Relaxed structures from a DFT study of the reaction O-BCl(OH)* + H2O → O-B(OH)2* + HCl (co-reactant's ligand exchange; following O-H* + BCl3 → O-BCl2* + HCl and then O-BCl2* + H2O → O-BCl(OH)* + HCl; the grafted B is bonded to one O of the surface) on α-cristobalite SiO2(101) with 4.9 single silanols per nm²

They can include metastable forms, forms that only their symmetry keeps from distorting, and reference structures, such as a clean host or a free molecule. Many lattices were held, and may come from another functional. Learned potentials proposed many of the starting structures, and made any amorphous part.

A slab (1 B, 1 Cl, 16 H, 65 O and 32 Si atoms), relaxed in r2SCAN+rVV10 with the first 40 atoms held:
115
Lattice="12.8567 0 0 -2.0524 12.6918 0 0 0 22.5" pbc="T T F"
H 7.08 2.814 6
H 3.353 5.987 6
H -0.375 9.16 6
H 8.755 12.333 6
H 1.73 0.184 6.474
H 10.859 3.357 6.474
H 7.132 6.53 6.474
H 3.405 9.703 6.474
O 5.86 1.102 7.332
O 2.133 4.275 7.332
O 11.262 7.448 7.332
O 7.535 10.621 7.332
Si 6.589 2.542 7.355
Si 2.862 5.715 7.355
Si -0.866 8.888 7.355
Si 8.264 12.061 7.355
Si 2.254 0.295 7.843
O 9.267 0.518 7.774
Si 11.383 3.467 7.843
O 5.539 3.691 7.774
Si 7.656 6.64 7.843
O 1.812 6.864 7.774
Si 3.929 9.813 7.843
O 10.941 10.037 7.774
O 0 2.816 7.898
O 9.129 5.989 7.898
O 5.402 9.162 7.898
O 1.675 12.335 7.898
Si 5.232 0.017 8.345
O 2.383 1.84 8.29
Si 1.505 3.19 8.345
O 11.512 5.013 8.29
Si 10.634 6.363 8.345
O 7.785 8.186 8.29
Si 6.907 9.536 8.345
O 4.058 11.358 8.29
O 7.806 2.577 8.414
O 4.078 5.75 8.414
O 0.351 8.923 8.414
O 9.481 12.096 8.414
Si 9.107 1.721 8.851
O 10.41 2.675 8.867
Si 5.38 4.894 8.851
O 6.682 5.85 8.864
Si 1.65 8.062 8.851
O 2.949 9.024 8.866
Si 10.777 11.237 8.852
O -0.772 12.188 8.868
O 5.221 0.632 9.841
O 1.538 3.822 9.827
O 10.678 7.015 9.818
O 6.926 10.194 9.819
O 1.465 7.451 10.336
O 10.549 10.666 10.346
O 8.912 1.152 10.351
O 5.209 4.327 10.353
O 9.258 5.315 11.209
O 5.469 8.524 11.208
Si 4.6 0.436 11.317
O 0.144 2.128 11.266
Si 0.893 3.564 11.28
Si 10.019 6.744 11.259
Si 6.27 9.93 11.264
O 1.74 11.721 11.371
O -0.155 4.751 11.606
O 8.979 7.931 11.596
O 5.255 11.13 11.644
O 3.613 1.656 11.685
Si 9.435 1.351 11.873
Si 5.717 4.559 11.876
Si 1.954 7.652 11.866
Si 11.058 10.829 11.874
O -0.33 10.178 12.027
O 10.906 0.723 12.065
O 7.183 3.93 12.112
O 3.435 7.059 12.105
O 5.848 6.129 12.238
O 2.065 9.225 12.216
O 9.558 2.911 12.27
O -1.643 12.383 12.292
O 5.802 0.462 12.401
Si 12.447 1.083 12.382
O 2.056 3.633 12.399
Si 8.732 4.295 12.362
O 11.179 6.767 12.386
Si 4.971 7.479 12.351
O 7.437 9.926 12.383
Si 1.195 10.567 12.365
Si -0.369 5.884 12.747
Si 8.747 9.049 12.747
O 8.397 0.571 12.838
Si 3.393 2.818 12.806
O 4.67 3.809 12.845
O 0.916 6.867 12.827
O 10.023 10.04 12.837
Si 5.065 12.284 12.762
O -0.238 1.766 13.848
O 8.953 5.004 13.815
O 5.17 8.184 13.809
O 1.39 11.057 13.889
H 9.853 4.951 14.169
O -0.727 5.176 14.168
H 6.07 8.149 14.166
O 8.386 8.319 14.156
O 4.763 11.626 14.228
O 3.079 2.211 14.268
H 8.72 7.423 14.288
H 4.892 10.673 14.321
H 0.524 1.483 14.373
H -0.324 4.318 14.351
H 3.743 1.716 14.768
B 1.272 11.919 14.913
H 3.175 12.31 15.02
O 2.326 12.6 15.416
Cl -0.317 12.17 15.669

A slab (1 B, 1 Cl, 16 H, 65 O and 32 Si atoms), relaxed in r2SCAN+rVV10 with the first 40 atoms held:
115
Lattice="12.8567 0 0 -2.0524 12.6918 0 0 0 25" pbc="T T F"
H 7.08 2.814 6
H 3.353 5.987 6
H -0.375 9.16 6
H 8.755 12.333 6
H 1.73 0.184 6.474
H 10.859 3.357 6.474
H 7.132 6.53 6.474
H 3.405 9.703 6.474
O 5.86 1.102 7.332
O 2.133 4.275 7.332
O 11.262 7.448 7.332
O 7.535 10.621 7.332
Si 6.589 2.542 7.355
Si 2.862 5.715 7.355
Si -0.866 8.888 7.355
Si 8.264 12.061 7.355
Si 2.254 0.294 7.843
O 9.266 0.518 7.774
Si 11.383 3.467 7.843
O 5.539 3.691 7.774
Si 7.656 6.64 7.843
O 1.812 6.864 7.774
Si 3.929 9.813 7.843
O 10.942 10.037 7.774
O 0 2.816 7.898
O 9.129 5.989 7.898
O 5.402 9.162 7.898
O 1.675 12.335 7.898
Si 5.232 0.017 8.345
O 2.383 1.84 8.29
Si 1.505 3.19 8.345
O 11.512 5.013 8.29
Si 10.634 6.363 8.345
O 7.785 8.186 8.29
Si 6.907 9.536 8.345
O 4.058 11.358 8.29
O 7.806 2.577 8.414
O 4.078 5.75 8.414
O 0.351 8.923 8.414
O 9.48 12.096 8.414
Si 9.106 1.719 8.851
O 10.409 2.674 8.866
Si 5.381 4.894 8.851
O 6.681 5.852 8.864
Si 1.651 8.063 8.851
O 2.951 9.024 8.867
Si 10.777 11.238 8.851
O -0.772 12.189 8.869
O 5.225 0.636 9.84
O 1.537 3.818 9.83
O 10.674 7.015 9.818
O 6.923 10.196 9.818
O 8.906 1.143 10.346
O 1.471 7.454 10.337
O 10.549 10.661 10.342
O 5.213 4.322 10.351
O 9.262 5.317 11.221
O 5.474 8.525 11.212
Si 4.603 0.44 11.315
O 0.134 2.142 11.281
Si 0.895 3.571 11.287
Si 10.019 6.747 11.263
Si 6.27 9.933 11.265
O 1.741 11.727 11.364
O -0.143 4.767 11.612
O 8.98 7.934 11.606
O 5.251 11.128 11.648
O 3.615 1.661 11.681
Si 9.438 1.341 11.864
Si 5.725 4.556 11.871
Si 1.964 7.662 11.866
Si 11.064 10.83 11.867
O 10.906 0.705 12.045
O -0.324 10.177 12.018
O 7.19 3.924 12.11
O 3.442 7.064 12.109
O 5.856 6.126 12.23
O 2.076 9.236 12.21
O 9.568 2.902 12.255
O -1.634 12.386 12.275
O 5.803 0.464 12.402
Si 12.442 1.076 12.379
O 2.061 3.636 12.404
Si 8.739 4.283 12.363
O 11.183 6.777 12.386
Si 4.981 7.476 12.353
O 7.441 9.937 12.379
Si 1.199 10.574 12.359
Si -0.362 5.902 12.749
Si 8.749 9.062 12.748
O 8.4 0.567 12.836
Si 3.399 2.82 12.806
O 4.676 3.811 12.842
O 0.921 6.886 12.829
O 10.031 10.046 12.836
Si 5.064 12.285 12.764
O 8.961 4.971 13.824
O 5.187 8.173 13.813
O -0.253 1.736 13.855
O 1.389 11.071 13.88
H 9.863 4.918 14.175
O -0.724 5.204 14.175
H 6.089 8.137 14.165
O 8.378 8.352 14.166
O 4.758 11.635 14.232
O 3.097 2.212 14.27
H 4.921 10.69 14.343
H 0.46 1.39 14.408
H -0.263 4.389 14.406
H 8.771 7.491 14.352
H 3.77 1.732 14.77
B 1.274 11.926 14.91
H 3.179 12.298 15.034
O 2.33 12.59 15.43
Cl -0.32 12.189 15.659

A slab (1 B, 1 Cl, 18 H, 66 O and 32 Si atoms), relaxed in r2SCAN+rVV10 with the first 40 atoms held:
118
Lattice="12.8567 0 0 -2.0524 12.6918 0 0 0 25" pbc="T T F"
H 7.08 2.814 6
H 3.353 5.987 6
H -0.375 9.16 6
H 8.755 12.333 6
H 1.73 0.184 6.474
H 10.859 3.357 6.474
H 7.132 6.53 6.474
H 3.405 9.703 6.474
O 5.86 1.102 7.332
O 2.133 4.275 7.332
O 11.262 7.448 7.332
O 7.535 10.621 7.332
Si 6.589 2.542 7.355
Si 2.862 5.715 7.355
Si -0.866 8.888 7.355
Si 8.264 12.061 7.355
Si 2.254 0.294 7.843
O 9.266 0.518 7.774
Si 11.383 3.467 7.843
O 5.539 3.691 7.774
Si 7.656 6.64 7.843
O 1.812 6.864 7.774
Si 3.929 9.813 7.843
O 10.942 10.037 7.774
O 0 2.816 7.898
O 9.129 5.989 7.898
O 5.402 9.162 7.898
O 1.675 12.335 7.898
Si 5.232 0.017 8.345
O 2.383 1.84 8.29
Si 1.505 3.19 8.345
O 11.512 5.013 8.29
Si 10.634 6.363 8.345
O 7.785 8.186 8.29
Si 6.907 9.536 8.345
O 4.058 11.358 8.29
O 7.806 2.577 8.414
O 4.078 5.75 8.414
O 0.351 8.923 8.414
O 9.48 12.096 8.414
Si 5.382 4.895 8.849
Si 10.774 11.236 8.849
Si 9.105 1.719 8.85
O 10.41 2.672 8.867
O 6.683 5.851 8.865
Si 1.651 8.066 8.858
O 2.955 9.02 8.865
O -0.776 12.19 8.87
O 5.256 0.661 9.826
O 10.674 7.006 9.822
O 6.923 10.192 9.82
O 1.533 3.781 9.85
O 8.895 1.141 10.344
O 5.211 4.324 10.35
O 10.517 10.639 10.325
O 1.47 7.506 10.364
O 9.285 5.277 11.215
O 5.516 8.474 11.207
O 1.772 11.641 11.18
Si 4.59 0.374 11.266
O 0.076 2.135 11.313
Si 0.891 3.534 11.309
Si 10.023 6.718 11.263
Si 6.285 9.897 11.266
O 3.576 1.574 11.646
O -0.107 4.757 11.645
O 8.966 7.887 11.613
O 5.243 11.069 11.661
Si 11.059 10.791 11.842
Si 9.413 1.314 11.868
Si 5.718 4.528 11.874
Si 1.955 7.707 11.902
O -0.322 10.155 11.943
O 10.871 0.654 12.054
O 7.191 3.914 12.105
O 3.434 7.097 12.122
O 9.557 2.869 12.279
O 5.814 6.086 12.283
O 2.058 9.266 12.312
Si 1.18 10.624 12.309
O -1.664 12.347 12.253
O 5.763 0.392 12.389
Si 12.41 1.03 12.379
O 2.053 3.528 12.443
Si 8.743 4.261 12.365
O 11.186 6.756 12.386
Si 4.98 7.466 12.368
O 7.46 9.918 12.375
Si 8.756 9.026 12.748
O 8.358 0.543 12.826
Si 3.419 2.726 12.777
O 4.68 3.726 12.813
Si -0.349 5.903 12.765
O 0.924 6.893 12.846
O 10.049 9.994 12.825
Si 5.039 12.24 12.752
O 1.272 11.446 13.671
O 8.962 4.961 13.821
O 5.196 8.194 13.813
O -0.22 1.663 13.862
H 9.866 4.923 14.168
O -0.721 5.212 14.194
H 6.098 8.163 14.165
O 8.377 8.325 14.168
O 4.749 11.603 14.239
O 3.364 2.078 14.275
H 8.744 7.452 14.347
H 4.812 10.642 14.329
H -0.237 4.419 14.448
H 0.105 1.044 14.532
H 2.549 1.63 14.565
H 4.329 0.787 14.958
H 3.344 12.266 15.009
B 1.34 11.54 15.055
O 2.49 12.609 15.387
O 1.601 10.369 15.739
Cl -0.238 12.5 15.738
H 1.539 10.459 16.693

A slab (1 B, 1 Cl, 18 H, 66 O and 32 Si atoms), relaxed in r2SCAN+rVV10 with the first 40 atoms held:
118
Lattice="12.8567 0 0 -2.0524 12.6918 0 0 0 25" pbc="T T F"
H 7.08 2.814 6
H 3.353 5.987 6
H -0.375 9.16 6
H 8.755 12.333 6
H 1.73 0.184 6.474
H 10.859 3.357 6.474
H 7.132 6.53 6.474
H 3.405 9.703 6.474
O 5.86 1.102 7.332
O 2.133 4.275 7.332
O 11.262 7.448 7.332
O 7.535 10.621 7.332
Si 6.589 2.542 7.355
Si 2.862 5.715 7.355
Si -0.866 8.888 7.355
Si 8.264 12.061 7.355
Si 2.254 0.294 7.843
O 9.266 0.518 7.774
Si 11.383 3.467 7.843
O 5.539 3.691 7.774
Si 7.656 6.64 7.843
O 1.812 6.864 7.774
Si 3.929 9.813 7.843
O 10.942 10.037 7.774
O 0 2.816 7.898
O 9.129 5.989 7.898
O 5.402 9.162 7.898
O 1.675 12.335 7.898
Si 5.232 0.017 8.345
O 2.383 1.84 8.29
Si 1.505 3.19 8.345
O 11.512 5.013 8.29
Si 10.634 6.363 8.345
O 7.785 8.186 8.29
Si 6.907 9.536 8.345
O 4.058 11.358 8.29
O 7.806 2.577 8.414
O 4.078 5.75 8.414
O 0.351 8.923 8.414
O 9.48 12.096 8.414
Si 9.101 1.717 8.846
Si 5.384 4.896 8.845
O 10.41 2.666 8.868
O 6.681 5.854 8.864
Si 1.651 8.063 8.853
O 2.95 9.025 8.865
Si 10.776 11.237 8.854
O -0.773 12.191 8.868
O 5.219 0.635 9.841
O 1.526 3.79 9.849
O 10.693 7.022 9.814
O 6.935 10.207 9.813
O 8.842 1.133 10.326
O 5.24 4.31 10.343
O 1.488 7.451 10.34
O 10.563 10.654 10.344
O 9.365 5.271 11.213
O 5.517 8.518 11.197
Si 4.663 0.426 11.337
Si 0.944 3.559 11.337
Si 10.074 6.725 11.269
Si 6.311 9.924 11.268
O 0.247 2.109 11.422
O 1.813 11.717 11.434
O 9.003 7.876 11.63
O 3.671 1.637 11.746
O -0.096 4.739 11.696
O 5.287 11.103 11.684
O 10.94 0.613 11.806
Si 9.479 1.288 11.805
Si 5.821 4.558 11.836
Si 2.02 7.649 11.859
Si 11.106 10.8 11.864
O -0.271 10.159 11.967
O 7.276 3.907 12.053
O 3.5 7.036 12.066
O 9.645 2.841 12.211
O 5.94 6.126 12.187
O 2.135 9.218 12.217
Si 8.833 4.228 12.339
Si 5.035 7.457 12.328
O -1.614 12.347 12.307
O 5.898 0.498 12.38
Si 12.4 1.003 12.386
O 2.158 3.67 12.416
O 11.247 6.776 12.38
O 7.495 9.913 12.367
Si 1.236 10.541 12.39
O 8.495 0.52 12.839
Si 3.502 2.863 12.783
O 4.786 3.823 12.833
Si -0.305 5.915 12.797
O 0.997 6.875 12.841
Si 8.793 9.028 12.752
O 10.093 9.985 12.828
Si 5.126 12.284 12.776
O 9.04 4.887 13.812
O 5.227 8.127 13.8
O 12.164 1.546 13.879
O 1.355 10.984 13.933
H 9.934 4.827 14.181
H 6.129 8.097 14.154
O 8.402 8.35 14.18
O 3.273 2.314 14.313
O -0.679 5.308 14.254
O 4.757 11.688 14.252
H 8.852 7.534 14.426
H 4.965 10.764 14.431
H -0.004 1.85 14.486
H 3.83 1.587 14.697
H -0.056 4.73 14.719
B 1.17 11.991 14.826
H 3.105 12.411 14.918
O 4.299 0.067 15.234
H 2.233 2.737 15.157
O -0.073 12.257 15.294
H 1.94 0.263 15.957
Cl 1.147 3.054 15.986

A slab (1 B, 1 Cl, 18 H, 66 O and 32 Si atoms), relaxed in r2SCAN+rVV10 with the first 40 atoms held:
118
Lattice="12.8567 0 0 -2.0524 12.6918 0 0 0 25" pbc="T T F"
H 7.08 2.814 6
H 3.353 5.987 6
H -0.375 9.16 6
H 8.755 12.333 6
H 1.73 0.184 6.474
H 10.859 3.357 6.474
H 7.132 6.53 6.474
H 3.405 9.703 6.474
O 5.86 1.102 7.332
O 2.133 4.275 7.332
O 11.262 7.448 7.332
O 7.535 10.621 7.332
Si 6.589 2.542 7.355
Si 2.862 5.715 7.355
Si -0.866 8.888 7.355
Si 8.264 12.061 7.355
Si 2.254 0.294 7.843
O 9.266 0.518 7.774
Si 11.383 3.467 7.843
O 5.539 3.691 7.774
Si 7.656 6.64 7.843
O 1.812 6.864 7.774
Si 3.929 9.813 7.843
O 10.942 10.037 7.774
O 0 2.816 7.898
O 9.129 5.989 7.898
O 5.402 9.162 7.898
O 1.675 12.335 7.898
Si 5.232 0.017 8.345
O 2.383 1.84 8.29
Si 1.505 3.19 8.345
O 11.512 5.013 8.29
Si 10.634 6.363 8.345
O 7.785 8.186 8.29
Si 6.907 9.536 8.345
O 4.058 11.358 8.29
O 7.806 2.577 8.414
O 4.078 5.75 8.414
O 0.351 8.923 8.414
O 9.48 12.096 8.414
Si 5.382 4.896 8.849
Si 10.774 11.235 8.85
Si 9.104 1.719 8.851
O 10.41 2.671 8.867
O 6.682 5.851 8.865
Si 1.651 8.067 8.858
O 2.956 9.02 8.865
O -0.776 12.188 8.869
O 5.255 0.66 9.827
O 10.677 7.009 9.82
O 6.927 10.188 9.821
O 1.535 3.781 9.851
O 8.893 1.143 10.346
O 5.208 4.328 10.35
O 10.514 10.641 10.327
O 1.469 7.506 10.364
O 9.294 5.269 11.206
O 5.514 8.47 11.205
O 1.769 11.641 11.18
Si 4.589 0.371 11.267
O 0.083 2.129 11.312
Si 0.895 3.531 11.31
Si 10.025 6.714 11.26
Si 6.287 9.892 11.266
O 3.577 1.572 11.648
O -0.105 4.753 11.645
O 8.962 7.876 11.611
O 5.245 11.065 11.657
Si 11.054 10.787 11.844
Si 9.412 1.313 11.87
Si 5.717 4.53 11.874
Si 1.952 7.707 11.902
O -0.326 10.152 11.941
O 10.871 0.655 12.051
O 7.192 3.921 12.101
O 3.431 7.098 12.121
O 9.552 2.867 12.289
O 5.811 6.087 12.29
O 2.054 9.267 12.311
Si 1.175 10.624 12.308
O -1.67 12.342 12.263
O 5.764 0.387 12.388
Si 12.41 1.029 12.379
O 2.057 3.528 12.443
Si 8.744 4.264 12.36
O 11.187 6.753 12.383
Si 4.976 7.467 12.368
O 7.458 9.907 12.378
Si 8.754 9.013 12.749
Si 5.04 12.234 12.749
O 8.36 0.536 12.826
Si 3.421 2.725 12.779
O 4.682 3.724 12.813
Si -0.351 5.899 12.765
O 0.92 6.892 12.846
O 10.046 9.983 12.825
O 1.263 11.447 13.669
O 8.962 4.98 13.81
O 5.192 8.202 13.81
O -0.228 1.67 13.86
H 9.865 4.94 14.16
O -0.728 5.207 14.191
H 6.095 8.169 14.161
O 8.382 8.303 14.167
O 4.75 11.588 14.232
O 3.371 2.079 14.278
H 8.713 7.407 14.309
H 4.81 10.625 14.311
H -0.263 4.398 14.434
H 0.102 1.057 14.533
H 2.558 1.629 14.574
H 4.336 0.781 14.952
H 3.345 12.251 15.005
B 1.333 11.541 15.053
O 2.492 12.602 15.382
O 1.585 10.369 15.738
Cl -0.239 12.513 15.734
H 1.514 10.457 16.692

A slab (1 B, 1 Cl, 18 H, 66 O and 32 Si atoms), relaxed in r2SCAN+rVV10 with the first 40 atoms held:
118
Lattice="12.8567 0 0 -2.0524 12.6918 0 0 0 25" pbc="T T F"
H 7.08 2.814 6
H 3.353 5.987 6
H -0.375 9.16 6
H 8.755 12.333 6
H 1.73 0.184 6.474
H 10.859 3.357 6.474
H 7.132 6.53 6.474
H 3.405 9.703 6.474
O 5.86 1.102 7.332
O 2.133 4.275 7.332
O 11.262 7.448 7.332
O 7.535 10.621 7.332
Si 6.589 2.542 7.355
Si 2.862 5.715 7.355
Si -0.866 8.888 7.355
Si 8.264 12.061 7.355
Si 2.254 0.294 7.843
O 9.266 0.518 7.774
Si 11.383 3.467 7.843
O 5.539 3.691 7.774
Si 7.656 6.64 7.843
O 1.812 6.864 7.774
Si 3.929 9.813 7.843
O 10.942 10.037 7.774
O 0 2.816 7.898
O 9.129 5.989 7.898
O 5.402 9.162 7.898
O 1.675 12.335 7.898
Si 5.232 0.017 8.345
O 2.383 1.84 8.29
Si 1.505 3.19 8.345
O 11.512 5.013 8.29
Si 10.634 6.363 8.345
O 7.785 8.186 8.29
Si 6.907 9.536 8.345
O 4.058 11.358 8.29
O 7.806 2.577 8.414
O 4.078 5.75 8.414
O 0.351 8.923 8.414
O 9.48 12.096 8.414
Si 5.382 4.895 8.849
Si 10.773 11.235 8.849
Si 9.105 1.719 8.851
O 10.41 2.672 8.867
O 6.682 5.851 8.865
Si 1.651 8.067 8.858
O 2.956 9.02 8.866
O -0.775 12.188 8.87
O 5.255 0.654 9.829
O 10.679 7.01 9.82
O 6.926 10.189 9.821
O 1.539 3.782 9.85
O 8.895 1.145 10.346
O 5.209 4.327 10.349
O 10.511 10.639 10.325
O 1.466 7.508 10.365
O 9.298 5.268 11.204
O 5.515 8.473 11.206
O 1.776 11.643 11.21
Si 4.596 0.374 11.274
O 0.091 2.126 11.309
Si 0.9 3.528 11.31
Si 10.029 6.713 11.259
Si 6.289 9.893 11.268
O 3.584 1.576 11.65
O -0.101 4.751 11.645
O 8.965 7.874 11.611
O 5.249 11.066 11.664
Si 11.056 10.784 11.84
Si 9.42 1.315 11.869
Si 5.72 4.53 11.872
Si 1.953 7.704 11.901
O -0.324 10.146 11.928
O 10.879 0.658 12.046
O 7.196 3.92 12.095
O 3.432 7.095 12.115
O 9.557 2.869 12.29
O 5.816 6.088 12.285
O 2.051 9.26 12.325
Si 1.171 10.62 12.324
O -1.663 12.339 12.258
O 5.773 0.393 12.392
Si 12.417 1.027 12.381
O 2.06 3.529 12.446
Si 8.746 4.264 12.359
O 11.192 6.752 12.382
Si 4.978 7.466 12.366
O 7.462 9.906 12.379
Si 8.759 9.01 12.75
O 8.369 0.537 12.827
Si 3.426 2.728 12.782
O 4.685 3.729 12.814
Si -0.348 5.894 12.765
O 10.052 9.979 12.824
Si 5.048 12.239 12.753
O 0.922 6.892 12.851
O 1.218 11.392 13.712
O 8.959 4.984 13.807
O 5.184 8.194 13.811
O -0.224 1.664 13.86
H 9.856 4.931 14.17
O -0.72 5.208 14.195
H 6.081 8.154 14.175
O 8.391 8.3 14.167
O 4.753 11.604 14.24
O 3.383 2.078 14.277
H 8.711 7.399 14.303
H 4.838 10.646 14.345
H -0.261 4.396 14.439
H 0.152 1.064 14.524
H 2.577 1.622 14.592
H 4.339 0.787 14.909
H 3.365 12.257 14.998
B 1.373 11.567 15.094
O 2.501 12.613 15.348
H 1.164 9.716 15.737
Cl -0.237 12.559 15.724
O 1.694 10.498 15.91

A slab (1 B, 1 Cl, 18 H, 66 O and 32 Si atoms), relaxed in r2SCAN+rVV10 with the first 40 atoms held:
118
Lattice="12.8567 0 0 -2.0524 12.6918 0 0 0 25" pbc="T T F"
H 7.08 2.814 6
H 3.353 5.987 6
H -0.375 9.16 6
H 8.755 12.333 6
H 1.73 0.184 6.474
H 10.859 3.357 6.474
H 7.132 6.53 6.474
H 3.405 9.703 6.474
O 5.86 1.102 7.332
O 2.133 4.275 7.332
O 11.262 7.448 7.332
O 7.535 10.621 7.332
Si 6.589 2.542 7.355
Si 2.862 5.715 7.355
Si -0.866 8.888 7.355
Si 8.264 12.061 7.355
Si 2.254 0.294 7.843
O 9.266 0.518 7.774
Si 11.383 3.467 7.843
O 5.539 3.691 7.774
Si 7.656 6.64 7.843
O 1.812 6.864 7.774
Si 3.929 9.813 7.843
O 10.942 10.037 7.774
O 0 2.816 7.898
O 9.129 5.989 7.898
O 5.402 9.162 7.898
O 1.675 12.335 7.898
Si 5.232 0.017 8.345
O 2.383 1.84 8.29
Si 1.505 3.19 8.345
O 11.512 5.013 8.29
Si 10.634 6.363 8.345
O 7.785 8.186 8.29
Si 6.907 9.536 8.345
O 4.058 11.358 8.29
O 7.806 2.577 8.414
O 4.078 5.75 8.414
O 0.351 8.923 8.414
O 9.48 12.096 8.414
Si 5.38 4.89 8.845
Si 9.107 1.72 8.851
O 10.409 2.675 8.864
O 6.677 5.853 8.865
Si 1.653 8.063 8.853
O 2.952 9.024 8.868
Si 10.778 11.238 8.854
O -0.772 12.189 8.868
O 5.221 0.662 9.826
O 1.538 3.833 9.821
O 10.688 7.019 9.815
O 6.876 10.195 9.828
O 8.924 1.146 10.349
O 5.206 4.261 10.321
O 1.492 7.458 10.345
O 10.559 10.667 10.35
O 9.236 5.338 11.198
Si 4.608 0.446 11.301
O 0.152 2.135 11.262
Si 0.895 3.574 11.273
Si 10.018 6.754 11.252
O 5.464 8.557 11.291
Si 6.264 9.968 11.304
O 1.779 11.711 11.32
O -0.154 4.761 11.6
O 8.992 7.953 11.582
O 3.585 1.637 11.685
Si 5.728 4.503 11.832
O 5.261 11.15 11.754
Si 9.451 1.369 11.866
Si 1.967 7.661 11.881
Si 11.081 10.837 11.875
O -0.3 10.199 12.022
O 10.916 0.727 12.069
O 7.197 3.889 12.087
O 5.865 6.087 12.113
O 9.605 2.938 12.229
O 3.443 7.057 12.156
O 2.082 9.232 12.233
Si 8.737 4.293 12.338
Si 4.999 7.421 12.346
Si 1.229 10.59 12.348
O -1.631 12.393 12.287
O 5.809 0.506 12.374
Si 12.456 1.09 12.379
O 2.065 3.653 12.384
O 11.173 6.767 12.385
O 7.473 9.958 12.377
Si -0.369 5.89 12.743
Si 8.768 9.068 12.736
O 8.404 0.636 12.845
Si 3.385 2.813 12.795
O 4.68 3.786 12.824
O 0.911 6.878 12.825
O 10.059 10.036 12.845
Si 5.064 12.353 12.835
O -0.223 1.776 13.844
O 8.94 4.996 13.798
O 1.448 11.15 13.841
O 5.288 7.944 13.872
H 6.228 8.043 14.104
O 8.374 8.318 14.133
H 9.835 4.933 14.161
O -0.725 5.177 14.164
H 0.57 1.534 14.342
O 3.05 2.238 14.265
H -0.329 4.314 14.337
H 8.754 7.442 14.281
O 4.786 11.878 14.349
H 4.508 10.97 14.655
H 3.695 1.717 14.769
H 4.293 8.918 14.901
B 1.3 11.966 14.894
H 3.184 12.507 14.998
O 3.834 9.671 15.33
O 4.363 0.013 15.407
Cl -0.296 12.114 15.668
H 3.991 9.582 16.275

A slab (1 B, 1 Cl, 18 H, 66 O and 32 Si atoms), relaxed in r2SCAN+rVV10 with the first 40 atoms held:
118
Lattice="12.8567 0 0 -2.0524 12.6918 0 0 0 25" pbc="T T F"
H 7.08 2.814 6
H 3.353 5.987 6
H -0.375 9.16 6
H 8.755 12.333 6
H 1.73 0.184 6.474
H 10.859 3.357 6.474
H 7.132 6.53 6.474
H 3.405 9.703 6.474
O 5.86 1.102 7.332
O 2.133 4.275 7.332
O 11.262 7.448 7.332
O 7.535 10.621 7.332
Si 6.589 2.542 7.355
Si 2.862 5.715 7.355
Si -0.866 8.888 7.355
Si 8.264 12.061 7.355
Si 2.254 0.294 7.843
O 9.266 0.518 7.774
Si 11.383 3.467 7.843
O 5.539 3.691 7.774
Si 7.656 6.64 7.843
O 1.812 6.864 7.774
Si 3.929 9.813 7.843
O 10.942 10.037 7.774
O 0 2.816 7.898
O 9.129 5.989 7.898
O 5.402 9.162 7.898
O 1.675 12.335 7.898
Si 5.232 0.017 8.345
O 2.383 1.84 8.29
Si 1.505 3.19 8.345
O 11.512 5.013 8.29
Si 10.634 6.363 8.345
O 7.785 8.186 8.29
Si 6.907 9.536 8.345
O 4.058 11.358 8.29
O 7.806 2.577 8.414
O 4.078 5.75 8.414
O 0.351 8.923 8.414
O 9.48 12.096 8.414
Si 5.38 4.892 8.847
Si 1.646 8.063 8.843
Si 10.781 11.239 8.849
Si 9.107 1.72 8.852
O 10.41 2.675 8.864
O 6.677 5.856 8.867
O 2.954 9.015 8.872
O -0.77 12.192 8.868
O 5.235 0.648 9.832
O 1.568 3.839 9.818
O 10.676 7.032 9.814
O 6.888 10.143 9.846
O 8.934 1.141 10.35
O 5.22 4.288 10.336
O 1.403 7.449 10.315
O 10.583 10.658 10.341
O 0.231 2.11 11.246
O 9.304 5.323 11.215
Si 4.689 0.422 11.332
Si 0.96 3.552 11.281
Si 10.07 6.745 11.277
Si 6.355 9.965 11.359
O 1.925 11.66 11.402
O 5.553 8.564 11.482
O -0.106 4.713 11.632
O 3.634 1.578 11.73
O 9.038 7.914 11.692
Si 9.524 1.351 11.847
Si 5.771 4.489 11.844
Si 1.99 7.591 11.81
Si -1.676 10.825 11.837
O 5.364 11.17 11.758
O 3.466 6.933 11.876
O -0.201 10.174 11.926
O 10.992 0.7 11.99
O 7.249 3.877 12.041
O 9.668 2.918 12.215
O 5.884 6.059 12.219
O 2.162 9.145 12.216
Si 12.526 1.057 12.345
Si 8.787 4.265 12.334
O -1.53 12.379 12.253
O 5.917 0.537 12.372
O 2.139 3.625 12.383
O 11.262 6.755 12.371
Si 4.948 7.362 12.358
O 7.611 10.008 12.374
Si 1.316 10.507 12.355
Si 3.445 2.774 12.819
O 4.747 3.737 12.835
Si -0.308 5.858 12.758
O 1.001 6.814 12.828
Si 8.882 9.099 12.786
O 10.193 10.038 12.841
Si 5.152 12.366 12.838
O 8.518 0.616 12.869
O -0.187 1.725 13.821
O 8.952 4.94 13.808
O 4.917 7.861 13.919
O 1.439 10.96 13.896
H 9.841 4.896 14.189
O -0.675 5.179 14.19
O 3.122 2.233 14.302
O 8.583 8.503 14.269
O 4.783 11.839 14.318
H 0.533 1.394 14.375
H -0.268 4.328 14.392
H 8.705 7.559 14.411
H 4.539 7.246 14.555
H 3.749 1.663 14.775
H 5.37 11.157 14.763
H 5.75 9.14 14.86
B 1.327 11.877 14.875
H 3.239 12.33 14.974
H 7.099 9.739 15.245
O 2.36 12.607 15.338
O 6.149 9.883 15.35
Cl -0.271 12.141 15.626
